Simulation summary

BaN2F [Pmmn] was studied in r²SCAN, where its barium 5p occupation number per atom equals 5.9, its band center ε_5p − E$_F$ of occupied Ba states equals -14.14 eV, its nitrogen 2p occupation number per atom equals 3.4, its band center ε_2p − E$_F$ of occupied N states equals -7.20 eV, its fluorine 2p occupation number per atom equals 5.7 and its band center ε_2p − E$_F$ of occupied F states equals -6.38 eV.
K$_3$Pu$_2$SbTe$_6$ [No. 12] was studied in r2SCAN+rVV10, where its CBM effective mass equals 17.00 mₑ.
Within r2SCAN+U, MnGaRhO$_6$ [No. 102] is found to have a Mn local moment of 2.60 μB and a Rh local moment of -0.80 μB.
Within r²SCAN, Cu2GaAlSe2S2 [C2] is found to have an energy separation between the two highest valence bands of 0.03 eV.
Within r²SCAN, Co$_2$Ir [No. 8] is found to have a magnetization of 1.38 T and a spin polarization at E$_F$ of -46 %.
Within r2SCAN+rVV10, K$_2$PuTiTe$_4$ [No. 10] is found to have a nearest-neighbour Ti–Te distance of 2.88 angstrom, a nearest-neighbour Pu–Te distance of 3.11 angstrom and a nearest-neighbour K–Te distance of 3.40 angstrom.
Within r²SCAN, LiScZrS$_4$ [No. 74] is found to have a nearest-neighbour Li–S distance of 2.42 angstrom, a nearest-neighbour Zr–S distance of 2.56 angstrom and a nearest-neighbour Sc–S distance of 2.58 angstrom.
BaSn$_2$Ge$_2$ [No. 139] was studied in r²SCAN, where its N(E$_F$) including spin-orbit coupling equals 0.35 per eV per atom.
Within r²SCAN, MnNb$_4$C$_2$S$_4$ [No. 10] is found to have an ω$_p$ of 3.21 eV, an rms band velocity at the Fermi level of 4.62 ×10⁵ m/s, a ρ$_{0λ}$ product of 23.5 ×10⁻¹⁶ Ω m², a smallest principal plasma frequency of 1.37 eV, a Drude plasma energy (maximum over directions) of 3.90 eV and a resistivity scaling figure of merit ρλ for the best axis of 16.7 ×10⁻¹⁶ Ω m².
Ti$_6$O$_2$N [No. 58] was studied in r²SCAN, where its g(E$_F$) equals 0.45 per eV per atom.
Within r²SCAN, SrCrIn$_5$ [No. 123] is found to have a real dielectric function ε$_1$(633 nm) of -14 and an Im(ε) at 633 nm of 22.
KCdScCl$_6$ [No. 163] was studied in r2SCAN+rVV10, where its formation energy equals -2.12 eV atom⁻¹.